First-principles data

Compound; Space group; Theory; Result
RuSc₂Y; Cmcm, No. 63; r2SCAN; "4d orbital population per Y atom (occupied states) 2.1; mean energy of the filled yttrium 4d states measured from the Fermi level -1.62 eV; 3d orbital population per Sc atom (occupied states) 1.7; mean energy of the filled scandium 3d states measured from the Fermi level -1.62 eV; 4d orbital population per Ru atom (occupied states) 7.6; mean energy of the filled ruthenium 4d states measured from the Fermi level -2.24 eV"
TlK₂Cs₃F₆; C2/m, No. 12; r2SCAN; "6p orbital population per Tl atom (occupied states) 0.5; normalized first moment of the occupied Tl 6p projected density of states about the VBM -2.56 eV; 2p orbital population per F atom (occupied states) 5.8; normalized first moment of the occupied F 2p projected density of states about the VBM -1.72 eV"
Al₃MnZr₂; R-3m, No. 166; r2SCAN; "4d orbital population per Zr atom (occupied states) 3.1; mean energy of the filled zirconium 4d states measured from the Fermi level -1.58 eV; 3d orbital population per Mn atom (occupied states) 5.6; mean energy of the filled manganese 3d states measured from the Fermi level -2.73 eV; 3p orbital population per Al atom (occupied states) 2.4; mean energy of the filled aluminum 3p states measured from the Fermi level -3.13 eV"
Ca₄PAt₅; C2/m, No. 12; r²SCAN+rVV10; "3p orbital population per P atom (occupied states) 5.0; normalized first moment of the occupied P 3p projected density of states about the VBM -0.54 eV; 6p orbital population per At atom (occupied states) 5.7; normalized first moment of the occupied At 6p projected density of states about the VBM -2.03 eV"
Zn₂Ni₂Mn; C2/m, No. 12; r2SCAN; "3d orbital population per Mn atom (occupied states) 5.7; mean energy of the filled manganese 3d states measured from the Fermi level -2.86 eV; 3d orbital population per Ni atom (occupied states) 9.0; mean energy of the filled nickel 3d states measured from the Fermi level -1.82 eV; 3d orbital population per Zn atom (occupied states) 10; mean energy of the filled zinc 3d states measured from the Fermi level -7.56 eV"
HgCu₂I₃Cl; Cm, No. 8; r²SCAN+rVV10; "3p orbital population per Cl atom (occupied states) 5.6; normalized first moment of the occupied Cl 3p projected density of states about the VBM -4.16 eV"
Ca2Cu6As5; I4/mmm; r2SCAN; "3d orbital population per Cu atom (occupied states) 9.7; mean energy of the filled copper 3d states measured from the Fermi level -3.38 eV; 4s orbital population per As atom (occupied states) 1.7; mean energy of the filled arsenic 4s states measured from the Fermi level -11.99 eV; 4p orbital population per As atom (occupied states) 4.2; mean energy of the filled arsenic 4p states measured from the Fermi level -4.21 eV"
Sn₂RuLa₈; C2/m, No. 12; r2SCAN; "5d orbital population per La atom (occupied states) 2.3; mean energy of the filled lanthanum 5d states measured from the Fermi level -1.50 eV; 4f orbital population per La atom (occupied states) 0.2; mean energy of the filled lanthanum 4f states measured from the Fermi level -1.21 eV; 4d orbital population per Ru atom (occupied states) 7.3; mean energy of the filled ruthenium 4d states measured from the Fermi level -2.25 eV"